At the DFT-PBE level, a sheet of GaS shows an ionization energy of 6.22 eV.
At the HSE06@PBE level, a sheet of Mo2S3Se (-1% biaxial strain in its plane) (remark: doubtful) shows an ionization energy of 5.62 eV.
According to HSEsol, a sheet of TiPbCl3I3 (+0.8% biaxial strain in its plane) has an ionization energy of 7.07 eV.
At the DFT (LDA) level, a sheet of Ga3TeSeS shows an ionization energy of 5.75 eV.
At the DFT (LDA) level, a sheet of InBiSnTe4 (+0.75% biaxial strain in its plane) (remark: doubtful) shows an ionization energy of 5.05 eV.
At the DFT-PBE level, a sheet of CdSnI4 (on the lattice of PbSnI4) shows an ionization energy of 6.06 eV.
According to HSE06@PBE, a sheet of GaInS2 (on the lattice of InGaSe2) (remark: doubtful) has an ionization energy of 6.56 eV.
According to HSE03, a sheet of CrSiTe3 has an ionization energy of 5.16 eV.
At the DFT-PBEsol level, a sheet of Sn2GeSe6 (+3% biaxial strain in its plane) shows an ionization energy of 6.12 eV.
According to HSEsol, a sheet of Ti3SnSe8 (remark: doubtful: the run may have ended in a false, metastable or unconverged electronic or spin state) has an ionization energy of 5.71 eV.
According to DFT-PBEsol, a sheet of Zr2S3Se (-0.8% biaxial strain in its plane) has an ionization energy of 6.58 eV.
At the HSE06@PBE level, a sheet of HfSe2 (+2.4% uniaxial strain in its plane, at right angles to a shortest lattice vector) shows an ionization energy of 5.82 eV.
According to DFT-PBE, a sheet of Sn3CaO4 (remark: doubtful) has an ionization energy of 3.66 eV.
According to HSEsol, a sheet of Sn2TiZrS8 (+0.75% biaxial strain in its plane) has an ionization energy of 7.25 eV.
According to PBE0@PBE, a sheet of Sn2SSe3 has an ionization energy of 6.90 eV.
According to DFT-PBE, a sheet of In6TeSSe4 (+3.2% uniaxial strain in its plane, at right angles to a shortest lattice vector) (remark: doubtful) has an ionization energy of 5.77 eV.
At the SCAN level, a sheet of TiHfS2Se2 shows an ionization energy of 5.88 eV.
At the DFT-PBE level, a sheet of Bi5SbSe9 shows an ionization energy of 5.83 eV.
At the WC level, a sheet of Sn2CO2 (+1.5% biaxial strain in its plane) shows an ionization energy of 7.14 eV.
According to hybrid DFT (HSE06), a sheet of W3S5Te (remark: doubtful) has an ionization energy of 5.38 eV.
According to DFT-PBE, a sheet of HfPt3Se8 has an ionization energy of 5.43 eV.
According to DFT-PBEsol, a sheet of B2PN (+3% biaxial strain in its plane) has an ionization energy of 5.24 eV.
At the hybrid DFT (HSE06) level, a sheet of MoSe2 shows an ionization energy of 5.78 eV.
At the DFT-PBEsol level, a sheet of PtS2 (on the lattice of PtSe2) shows an ionization energy of 6.22 eV.